Simulation summary

SrRu₂SiP (space group #107) / r2SCAN / ab-plane electron-phonon resistivity at room temperature: 22.88 uOhm cm / ρc (phonon-limited, 300 K): 19.38 uOhm cm / electron-phonon interaction constant lambda: 0.321 / electronic mean free path ℓ at room temperature: 7.909 nm
Hf₃TaC₄ (space group #123) / r2SCAN / ab-plane electron-phonon resistivity at room temperature: 18.52 uOhm cm / ρc (phonon-limited, 300 K): 14.48 uOhm cm / electron-phonon interaction constant lambda: 0.448 / electronic mean free path ℓ at room temperature: 9.882 nm